Simulation summary

compound & space group & functional & density [g/cm³] & energy above competing phases [meV/atom] & cohesive energy [eV/atom] \\
\hline
TlLiO₂ & I4₁/amd & r²SCAN+rVV10 & 8.59 & 28 & 3.71 \\